DFT results

Compound, System, Functional, Remark, Film energy relative to the polar orthorhombic phase (Pca2_1) film [meV per formula unit]
monoclinic (P21/c) ZrO2 with uncompensated vacancies on 1.56% of the O sites, "clamped to the polar phase's (111) plane at 0% biaxial strain, in its own lowest orientation, Zr32O63 cell", r2SCAN meta-GGA, not checked against measurements; the monoclinic phase is strongly distorted, 32.2
antipolar orthorhombic (Pbca) HfO2 with Gd on 6.25% of the cation sites and compensating vacancies on 1.56% of the O sites, "clamped to the polar phase's (001) plane at +3% biaxial strain, in its own lowest orientation, one quasi-random Hf30Gd2O63 cell", r2SCAN+rVV10, not checked against measurements, -29.0